Computed values

Ag2Y3Si4(010) surface [C2/m], 8.4 Å film
functional: HSE06
theoretical E_gap: 0.00 eV

Cr4BC [Fdd2]
functional: PBEsol
theoretical E_gap: 0.00 eV

Mg2Cd2S3Te [R3m], (11-20) surface, 6.3 Å film
functional: r2SCAN
theoretical E_gap: 2.34 eV

SnPd3Mg2(10-10) surface [P-3m1], 11.7 Å film
functional: HSE03
theoretical E_gap: 0.00 eV